First-principles data

With HSE06, we obtain for Ba2SiO2S2 [No. 11] a calculated band gap Eg of 4.3 eV.
With HSE06, we obtain for PbZnUO5 [No. 15] a calculated band gap Eg of 3.6 eV.